Task: estimate the r2SCAN result for Li17Zr9N18 (P3m1).
Answer: magnetization M 0.0 μB/atom

Task: estimate the r2SCAN result for the (01-18) surface of Mg2Ni3Pt (R-3m).
Answer: specific surface energy 1.7 J m-2

Task: estimate the r2SCANh result for rhombohedral lutetium bismuth oxide (LuBiO3) (R3c).
Answer: formation energy -2.5 eV per atom

Q: What does r2SCAN give for the (-111) surface of Ag13Zn2 (P-1)?
A: The specific surface energy is 1.0 J m-2.

Q: What does r2SCAN give for the (021) facet of orthorhombic zirconium tantalum carbide (ZrTa2C) (Cmmm)?
A: The vacuum work function is 4.2 eV.

Q: What does r2SCAN+rVV10 give for NaSrCu2ScTiS6 (P21)?
A: The atomic volume is 19 Å³/atom.

Task: estimate the r2SCAN+rVV10 result for tetragonal silver nickel vanadium oxide (AgNiVO4) (P4_122) (remark: the magnetic order is undecided).
Answer: magnetization M 0.3 μB/atom

Task: estimate the r2SCAN result for the (10-14) facet of rhombohedral zirconium niobium carbide (ZrNbC2) (R-3m).
Answer: vacuum work function 3.5 eV

Task: estimate the r2SCAN result for monoclinic barium palladium silicide (Ba2PdSi) (P2_1/m).
Answer: magnetization M 0.0 μB/atom

Task: estimate the r2SCAN result for tetragonal Cd3HgInLiSe4Te2 (P-42_1m).
Answer: ρ 5.64 g/cm^3, energy relative to the most stable decomposition products 48 meV atom⁻¹ and cohesion energy 2.54 eV per atom

Q: What does r2SCAN give for monoclinic nickel copper germanide (NiCu31Ge4) (Pm)?
A: The compression modulus is 155 GPa.

Task: estimate the r2SCAN+rVV10 result for orthorhombic BCuS2 (Pmc2_1).
Answer: ρ 4.11 g/cm^3 and cohesion energy 4.57 eV per atom